DFT results

## Li2PtF6 (space group P42/mnm)
r²SCAN+rVV10 results
modulus of rigidity: 17 GPa
Young's modulus E: 47 GPa

## Ti3NbAl2C2 (titanium niobium aluminum carbide) (space group P3m1, no. 156)
LDA results
modulus of rigidity: 125 GPa
Young's modulus E: 300 GPa

## Co3InSnS2 (cobalt indium tin sulfide) (space group R-3m, no. 166)
r2SCAN results
modulus of rigidity: 72 GPa
Young's modulus E: 178 GPa

## Pt5Ge2 (space group C2/c)
r2SCAN results
modulus of rigidity: 55 GPa
Young's modulus E: 150 GPa

## Ni6InSi (nickel indium silicide) (space group P4/mmm, no. 123)
r2SCAN results
modulus of rigidity: 83 GPa
Young's modulus E: 219 GPa

## Co4Zn (space group I4/m)
r2SCAN results
modulus of rigidity: 72 GPa
Young's modulus E: 192 GPa

## Sc3AsSe2 (space group Immm)
r²SCAN+rVV10 results
modulus of rigidity: 55 GPa
Young's modulus E: 136 GPa

## Tm10S19 (space group P42/n)
r²SCAN+rVV10 results
modulus of rigidity: 57 GPa
Young's modulus E: 143 GPa

## BaSrNb4N8 (barium strontium niobium nitride) (space group P-31m, no. 162)
r2SCAN results
modulus of rigidity: 40 GPa
Young's modulus E: 104 GPa

## Mo5Be2B4 (molybdenum beryllium boride) (space group Cmmm, no. 65)
r2SCAN results
modulus of rigidity: 209 GPa
Young's modulus E: 505 GPa

## C18Rh17SbV36 (space group P-6m2, no. 187)
r2SCAN results
modulus of rigidity: 113 GPa
Young's modulus E: 294 GPa

## HgZn2Se3 (mercury zinc selenide) (space group Cc, no. 9)
r²SCAN+rVV10 results
modulus of rigidity: 23 GPa
Young's modulus E: 61 GPa

## La-In compound La3In2 (space group Immm, no. 71)
r2SCAN results
modulus of rigidity: 21 GPa
Young's modulus E: 55 GPa

## Br6GdSb (space group C2, no. 5)
r²SCAN+rVV10 results
modulus of rigidity: 6 GPa
Young's modulus E: 16 GPa

## TiSi2-type Ge2Ti
r2SCAN results
modulus of rigidity: 92 GPa
Young's modulus E: 220 GPa

## Ru-Rh compound RuRh (space group Pmma, no. 51)
r2SCAN results
modulus of rigidity: 141 GPa
Young's modulus E: 368 GPa